First-principles data

zinc-blende aluminum arsenide (F-43m, #216), substitutional Mo impurity at the Al site (Mo(Al)) by HSE06 (remark: less sure for a partly filled d or f shell) → (0/+) donor level above the valence band 1.13 eV, (0/+) donor level below the conduction band 0.95 eV
zinc-blende ZnSe (F-43m, #216), vacancy on the Se sublattice (V(Se)), global-minimum configuration found for each charge state by DD-r2SCAN (remark: not checked against measurements) → (0/2+) transition level above the valence band 1.62 eV, d(ET − EV)/dp, +2/0 level -149 meV/GPa, d(EC − ET)/dp, +2/0 level 219 meV/GPa
trigonal Te (P3121), interstitial H by DD-RSH-CAM + a hydrogenic model with r2SCAN's band mass (remark: an unsure finite-size correction; spin-orbit coupling matters here, and is left out; this method missed its lab check) → (0/+) donor level above the valence band 0.41 eV, (0/+) donor level below the conduction band 0.00 eV
indium gallium zinc oxide (R3m, #160), substitutional La impurity at the Ga site (La(Ga)) by DD-RSH-CAM (remark: less sure for a partly filled d or f shell; the carriers may be the host's own; a charge may not be stable; the host's gap may be too wide) → (+/2+) double donor level above the valence band 0.99 eV, (+/2+) double donor level below the conduction band 3.50 eV
orthorhombic antimony trisulfide, interstitial N atom (N(i)) by G0W0 from r2SCAN + r2SCAN+rVV10 relaxation energies (remark: a lower state may be missing; a charge may not be stable; not converged with the cell's size; not checked against measurements) → (3+/4+) transition level above the valence band 0.38 eV
3R-molybdenum disulfide (R3m, #160), substitutional Er impurity at the Mo site (Er(Mo)) by HSE06 (remark: a charge may not be stable; not checked against measurements; 4f levels left out) → (3-/2-) triple acceptor level above the valence band 1.14 eV, (3-/2-) triple acceptor level below the conduction band 0.15 eV
cristobalite-like germanium diselenide (I-42d, #122), interstitial Ta atom (Ta(i)) by DD-RSH-CAM (remark: a lower state may be missing; spin-orbit coupling matters here, and is left out; less sure for a partly filled d or f shell; a charge may not be stable; this method missed its lab check) → (4-/3-) transition level above the valence band 2.71 eV, (4-/3-) transition level below the conduction band 0.14 eV
α-alumina (R-3c, #167), Mg-N pair (Mg(Al)–N(O)), global-minimum configuration found for each charge state by HSE06 (remark: not checked against measurements) → (0/+) donor level above the valence band 1.62 eV, d(ET − EV)/dp, +1/0 level -8 meV/GPa, d(EC − ET)/dp, +1/0 level 59 meV/GPa
4H-silicon carbide, N-N pair (N(C)–N(i)), at the k site of C, total magnetic moment 0 μ_B for q = +2 and 1 μ_B for q = +1 by r2SCAN (remark: the pair isn't bound at some charges; this method missed its lab check) → (+/2+) double donor level above the valence band 0.08 eV, (+/2+) double donor level below the conduction band 2.53 eV
monoclinic gallium oxide, Ca-Si pair (Ca(Ga)–Si(Ga)), global-minimum configuration found for each charge state by HSE06 (remark: not checked against measurements) → (0/+) donor level above the valence band 0.51 eV, d(ET − EV)/dp, +1/0 level -7 meV/GPa, d(EC − ET)/dp, +1/0 level 53 meV/GPa
excess Nb atom in non-crystalline Si3N4, averaged over the lowest-energy site in each cell by r2SCAN (remark: not checked against measurements; a learned potential made the glass; the guest binds to a flaw of the glass in some cells; inside a band) → (3+/4+) transition level above the valence band -0.17 eV
Cd on W's site in free-standing monolayer 2H-WS2 by HSE06 (remark: such values missed their lab check) → (0/+) donor level above the valence band 0.30 eV, (0/+) donor level below the conduction band 2.06 eV, position of the +1/0 defect transition level relative to E_vac -5.81 eV, (-/0) acceptor level above the valence band 1.31 eV, (-/0) acceptor level below the conduction band 1.05 eV, position of the 0/-1 defect transition level relative to E_vac -4.80 eV